Compound; Symmetry; System; Theory; Remark; Result
(100) surface of silicon, initially bare with p(2×2) buckled dimers, after addition of 10.2 chlorine atoms per square nanometer; -; one impact of a neutral 15 eV Ar atom, perpendicular incidence, target point 0.1 Å from the highest Si, line 1.85 Å from Cl lying 1.0 Å above the top and 0.10 Å from Si lying at the top, substrate at 0 K; r2SCAN molecular dynamics; "not checked against measurements; one trajectory, not a mean"; rotational and vibrational kinetic energy of the SiCl3 ejected from the front (as it comes clear) 0.57 eV
amorphous 3:1:1 indium-gallium-zinc oxide; -; "In atom (bonded to 5 O; 3.35 Å from the defect) at interstitial H (charge -1; as H on metal; nearest metals In at 1.9 Å, In at 2.0 Å, Zn at 2.7 Å, Ga at 2.9 Å and In at 3.4 Å)"; DFT (r2SCAN); "not checked against measurements; a learned potential made the glass; usually not the lowest form at this charge; without the cell's charged background, about 0.2 eV higher per unit of positive charge; with the core hole its sign may differ"; "In 1s binding energy shift in the initial-state approximation, relative to the In mean in the pristine film 0.16 eV; ΔEB(In 1s, initial state) with respect to the same site in the defect-free cell -0.12 eV"
bare monoclinic HfO2(001); -; "C atom (bonded to 3 H and N; one of 2 alike) of intact adsorbed HNMe2, coverage 0.95 per nm²"; r2SCAN ΔSCF on r2SCAN+rVV10 geometries; "its lab check passed, but had no case like this; the surface is metastable, as it has a lower form"; EB(C 1s) (adsorbate-free surface E_vac = 0, calibrated to one experimental line) 291.55 eV
acid hydrolysis of the Zr–O bond in the ZrO2 cluster model Zr(OH)3-OZr(OH)3 by aqueous H3O⁺; -; 1 explicit waters beyond the reactants, c(etchant) = 1 mol/L, hydrolysis; PBE0-D3(BJ)/SMD//B3LYP-D4; "this method missed its lab check; a structure keeps a stray imaginary mode; includes the metal's uptake of water; the metal may hold too few waters; with so few waters the separated reactants lie too high, so the etchant seems too reactive; forms with a further bridge, which can be much lower, were left out"; Gibbs energy change ΔG for forming the prereaction complex from the separated reactants at 25 °C -63.1 kJ/mol
Nb; Im-3m; Hf on Nb's site; DFT (r2SCAN); not checked against measurements; Hf defect formation energy (reference: elemental bulk Hf) 0.25 eV
reaction HfCp2Cl2* → Hf(cyclo[CCHCHCHCH])CpCl2* + H* on Hf/N-terminated HfN(100); -; -; harmonic transition-state theory on RPBE//rev-vdW-DF2; the barrier may be too low, as DFT didn't follow the whole path; "log10 of the forward rate constant in s⁻¹ at 200 °C 5.7; log10 of the forward rate constant in s⁻¹ at 300 °C 6.8; log10 of the forward rate constant in s⁻¹ at 400 °C 7.6; log₁₀(k_−1/s⁻¹), reverse step, per site with θ = 1 for each reacting adsorbate, T = 300 °C 1.6; log10 of the reactive sticking coefficient at 300 °C -5.6"
Hf_Mo in the outermost atomic layer of Mo(100); -; -; BEEF-vdW on rescaled rev-vdW-DF2 geometries; the same calculation in rev-vdW-DF2 missed its lab check on pure metals; "substitution energy of Hf for Mo relative to bulk Hf and bulk Mo -1.07 eV; segregation energy E_seg with respect to the same type of site at a depth of 4.6 Å (negative if this site is favoured) -1.01 eV"
Al3Hf; I4/mmm; free-standing 1.99 nm thick (001) film, D022 structure, 9 atomic layers, both faces Al-terminated, 300 K, current along [010]; PBEsol + non-self-consistent spin-orbit coupling on rescaled r2SCAN geometries; not checked against measurements; "ballistic conductance divided by width (Gb/W) 10.3 G₀/nm; ballistic conductance per unit area 0.402 ×10¹⁵ S/m²; ballistic conductance per area normalized to the bulk value 0.783; conductivity ratio σ/σ_bulk assuming equal, constant relaxation times 0.590"
antipolar orthorhombic Pbca Hf0.25Zr0.75O2 with a titanium cation fraction of 3.12%; -; 0 GPa, Zr24Hf7TiO64 quasirandom supercell, single configuration; DFT (LDA); not checked against measurements; theoretical band gap Eg (counting any defect levels) 3.14 eV
shorted FeCAP made of (111)-oriented Pca21 ZrO2 and Ru(0001) electrodes; -; 8 cation planes thick, hcp Ru strained to fit the film, abrupt single-domain model, polarization counted from cubic fluorite, at the interface that the polarization points toward; r2SCAN+rVV10; not checked against measurements; "interlayer spacing between the last cation layer of the film and the first electrode layer 2.80 Å; buckling of the first electrode layer 0.15 Å; QTAIM charge per unit area on the closer half of the electrode -0.71 e/nm²; avg. Bader charge, outermost film O -1.28 e; greatest out-of-plane protrusion of the film's O atoms past its interfacial cation layer 0.79 Å"
nonpolar layered hexagonal AlN in which the layers are held flat, magnesium substitutes for 18.8% of the cations and 6.25% of the nitrogen sites are left empty to compensate; -; 0 GPa, Al39Mg9N45 quasirandom supercell, single configuration; DFT (LDA); not checked against measurements; total energy difference with respect to the wurtzite phase 55.1 meV per formula unit
alpha-Al2O3; R-3c; Zn on Al's site next to Zr on Al's site, charge -1, spin 1/2, about C1 symmetry, nucleus: Zr with 6 O at 1.96 to 2.23 Å, part of the defect and with the most spin; r2SCAN on HSE06 geometries; not checked against measurements; e²qQ/h (⁹¹Zr) -39.3 MHz